Calculated properties

Formula & Symmetry & Case & Theory & Calculated band gap [eV] \\
\hline
iodine trichloride (ICl3) & P-1 & at 2 GPa & PBEsol+D3 & 0.8 \\
Cd2AgCuBa2S5 & Cm & - & DFT-r2SCAN & 1.4 \\
Ru2Ni2SrBaGe4 & C222 & on the lattice of BaCaNi2Ru2Ge4 & DFT-r2SCAN & 0.0 \\
SnHf2SiO8 & Immm & on the lattice of SnGe2SiO8 & DFT-r2SCAN & 3.2 \\
delta-tungsten mononitride & P-6m2 & - & rMS-RPBEl & 0.0 \\
SnRh2Ba & R-3m & -0.75% uniaxial strain along [0001] & DFT-HSE06 & 0.0 \\
In3Ru & P42/mnm & +2.4% uniaxial strain along [110] & mBJ & 0.2 \\
Sn2Cs2Br3Cl2I & Amm2 & - & DFT-HSE06 & 1.4 \\